Within r²SCAN, an In atom (bonded to 5 O at 2.04 to 2.24 Å) in amorphous phase of In-Ga-Zn-O with 2:2:1 cation stoichiometry (defect-free, quenched sample 3) (remark: such values missed their lab check, which had only other elements; a learned potential made the glass) is found to have a ¹¹⁵In nuclear quadrupole coupling constant (C_Q) of 194 MHz and an asymmetry ηQ of the quadrupole coupling tensor of 0.79.
An In atom (bonded to 5 O at 2.02 to 2.49 Å) in non-crystalline In2O3 (defect-free, quenched sample 2) was studied in HSE06 on r2SCAN geometries (remark: such values missed their lab check, which had only other elements; a learned potential made the glass), where its ¹¹⁵In nuclear quadrupole coupling constant (C_Q) equals -278 MHz.
An In atom (bonded to 5 O; 3.77 Å from the defect) at an O vacancy (charge 0; the missing O was bonded to 3 In; nearest metals In at 1.7 Å, In at 2.0 Å, In at 2.1 Å, In at 3.7 Å and In at 3.7 Å) in In-Ga-O in the amorphous phase (In:Ga at. ratio 3:1) was studied in LAK on r2SCAN geometries (remark: such values missed their lab check, which had only other elements; a learned potential made the glass; the structure isn't a minimum in HSE06; it may ionize in a larger cell), where its ¹¹⁵In nuclear quadrupole coupling constant (C_Q) equals 137 MHz.
Within r²SCAN, an In atom (bonded to 6 O at 2.11 to 2.31 Å) in amorphous phase of In-Ga-Zn-O with 4:1:1 cation stoichiometry (defect-free, quenched sample 2) (remark: such values missed their lab check, which had only other elements; a learned potential made the glass) is found to have a ¹¹⁵In nuclear quadrupole coupling constant (C_Q) of 222 MHz and an asymmetry ηQ of the quadrupole coupling tensor of 0.24.
Within r²SCAN, an In atom (bonded to 6 O at 2.11 to 2.23 Å) in amorphous phase of In-Ga-Zn-O with 2:1:2 cation stoichiometry (defect-free, quenched sample 2) (remark: such values missed their lab check, which had only other elements; a learned potential made the glass) is found to have a ¹¹⁵In nuclear quadrupole coupling constant (C_Q) of 120 MHz and an asymmetry ηQ of the quadrupole coupling tensor of 0.58.
Within HSE06 on r2SCAN geometries, an In atom (bonded to 5 O; 3.45 Å from the defect) at an O vacancy (charge 0; the missing O was bonded to 2 Ga and 1 Zn; nearest metals Ga at 1.4 Å, Ga at 1.5 Å, Zn at 2.8 Å, In at 2.9 Å and In at 3.4 Å) in non-crystalline InGaZnO4 (remark: such values missed their lab check, which had only other elements; a learned potential made the glass; includes a lasting rearrangement of the glass) is found to have a ¹¹⁵In nuclear quadrupole coupling constant (C_Q) of -140 MHz.
Within r²SCAN, an In atom (bonded to 5 O at 2.06 to 2.37 Å) in amorphous phase of In-Ga-Zn-O with 3:1:2 cation stoichiometry (defect-free, quenched sample 5) (remark: such values missed their lab check, which had only other elements; a learned potential made the glass) is found to have a ¹¹⁵In nuclear quadrupole coupling constant (C_Q) of -171 MHz and an asymmetry ηQ of the quadrupole coupling tensor of 0.32.
Within r²SCAN, an In atom (bonded to 6 O; to 5 O without the defect; 2.59 Å from the defect) at an O vacancy (charge +2; the missing O was bonded to 2 In and 2 Zn; nearest metals Zn at 2.3 Å, In at 2.4 Å, Zn at 2.5 Å, In at 2.6 Å and Zn at 3.0 Å) in amorphous phase of In-Ga-Zn-O with 5:1:6 cation stoichiometry (remark: such values missed their lab check, which had only other elements; a learned potential made the glass; the sign means little, as η is near 1) is found to have a ¹¹⁵In nuclear quadrupole coupling constant (C_Q) of 250 MHz and an asymmetry ηQ of the quadrupole coupling tensor of 0.94.
Within HSE06 on r2SCAN geometries, an In atom (neighbours O at 2.14, 2.15, 2.22 and 2.27 Å; H at 1.77 Å; nearest metal Ga at 2.98 Å; 1.77 Å from the defect) at an O vacancy holding one H (charge +1; as H on metal; the missing O was bonded to 2 In and 1 Zn; nearest metals In at 1.9 Å, Zn at 2.3 Å, In at 2.6 Å, Ga at 2.9 Å and Ga at 3.3 Å) in amorphous phase of In-Ga-Zn-O with 3:2:1 cation stoichiometry (remark: such values missed their lab check, which had only other elements; a learned potential made the glass; includes a lasting rearrangement of the glass) is found to have a ¹¹⁵In nuclear quadrupole coupling constant (C_Q) of -298 MHz and an asymmetry ηQ of the quadrupole coupling tensor of 0.26.
An In atom (bonded to 6 O; 3.86 Å from the defect) at an O vacancy (charge +2; the missing O was bonded to 3 In; nearest metals In at 1.7 Å, In at 2.3 Å, In at 2.4 Å, In at 3.1 Å and In at 3.3 Å) in amorphous phase of In-Ga-Zn-O with 10:1:1 cation stoichiometry was studied in HSE06 on r2SCAN geometries (remark: such values missed their lab check, which had only other elements; a learned potential made the glass; includes a lasting rearrangement of the glass; the sign means little, as η is near 1), where its ¹¹⁵In nuclear quadrupole coupling constant (C_Q) equals -183 MHz.
An In atom (with a share of the trapped electrons; neighbours O at 2.15 and 2.26 Å; nearest metal Ga at 2.87 Å; 3.63 Å from the defect) at an O vacancy holding one H (charge -1; as H on metal; the missing O was bonded to 3 In; nearest metals In at 1.6 Å, In at 2.1 Å, Ga at 3.1 Å, In at 3.5 Å and In at 3.6 Å) in amorphous In-Ga oxide (In:Ga = 1:1) was studied in r²SCAN (remark: such values missed their lab check, which had only other elements; a learned potential made the glass; it may ionize in a larger cell; metals trap two of the electrons, and in HSE06 such forms are almost never as stable as charge +1), where its ¹¹⁵In nuclear quadrupole coupling constant (C_Q) equals -391 MHz and its asymmetry ηQ of the quadrupole coupling tensor equals 0.68.
Within r²SCAN, an In atom (bonded to 5 O; 3.68 Å from the defect) at interstitial H (charge -1; as H on metal; nearest metals Zn at 1.7 Å, In at 1.9 Å, Zn at 3.2 Å, Ga at 3.3 Å and Ga at 3.3 Å) in amorphous phase of In-Ga-Zn-O with 1:1:2 cation stoichiometry (remark: such values missed their lab check, which had only other elements; a learned potential made the glass; usually not the lowest form at this charge) is found to have a ¹¹⁵In nuclear quadrupole coupling constant (C_Q) of -88 MHz and an asymmetry ηQ of the quadrupole coupling tensor of 0.81.
An In atom (bonded to 4 O; to 5 O without the defect; 2.03 Å from the defect) at an O vacancy holding one H (charge -1; as H on metal; the missing O was bonded to 1 In, 1 Ga and 2 Zn; nearest metals Zn at 1.6 Å, In at 2.0 Å, In at 2.2 Å, Zn at 2.3 Å and Ga at 3.0 Å) in amorphous phase of In-Ga-Zn-O with 4:2:3 cation stoichiometry was studied in r²SCAN (remark: such values missed their lab check, which had only other elements; a learned potential made the glass; it may ionize in a larger cell; metals trap two of the electrons, and in HSE06 such forms are almost never as stable as charge +1), where its ¹¹⁵In nuclear quadrupole coupling constant (C_Q) equals -79 MHz and its asymmetry ηQ of the quadrupole coupling tensor equals 0.81.
Within HSE06 on r2SCAN geometries, an In atom (bonded to 5 O; 2.60 Å from the defect) at interstitial H (charge +1; as a hydroxyl; nearest metals Zn at 2.3 Å, Zn at 2.5 Å, In at 2.6 Å, Zn at 2.9 Å and In at 2.9 Å) in In-Zn-O in the amorphous phase (In:Zn at. ratio 1:1) (remark: such values missed their lab check, which had only other elements; a learned potential made the glass) is found to have a ¹¹⁵In nuclear quadrupole coupling constant (C_Q) of -279 MHz.
An In atom (bonded to 5 O; 3.26 Å from the defect) at interstitial H (charge -1; as H on metal; nearest metals In at 1.7 Å, Zn at 1.9 Å, Ga at 2.3 Å, Ga at 2.9 Å and In at 3.3 Å) in amorphous phase of In-Ga-Zn-O with 1:3:2 cation stoichiometry was studied in HSE06 on r2SCAN geometries (remark: such values missed their lab check, which had only other elements; a learned potential made the glass; usually not the lowest form at this charge), where its ¹¹⁵In nuclear quadrupole coupling constant (C_Q) equals 162 MHz.
An In atom (bonded to 5 O; 3.65 Å from the defect) at an O vacancy holding one H (charge +1; as H on metal; the missing O was bonded to 1 In and 2 Ga; nearest metals Ga at 1.8 Å, In at 2.0 Å, Ga at 2.7 Å, Zn at 3.2 Å and In at 3.3 Å) in amorphous In-Ga-Zn oxide (In:Ga:Zn = 2:1:1) was studied in r²SCAN (remark: such values missed their lab check, which had only other elements; a learned potential made the glass), where its ¹¹⁵In nuclear quadrupole coupling constant (C_Q) equals 267 MHz and its asymmetry ηQ of the quadrupole coupling tensor equals 0.84.